DFT results

Calculations on PdNi₂Sc₆ (Immm) with r2SCAN meta-GGA yield a G-modulus of 27 GPa and an E-modulus of 74 GPa.